Computed values

## monoclinic Cs₂BeBr₄ (P2₁/m)
r2SCAN+rVV10 shifted to the HSE06 gap results
long-wavelength refractive index: 1.72
electronic dielectric constant: 2.94
589 nm refractive index: 1.74
birefringence Δn at long wavelengths: 0.011
optical birefringence at 589 nm: 0.011
νd: 40

## monoclinic CdPdH₂F₈ (C2/m)
HSE results
theoretical VBM–CBM gap: 4.14 eV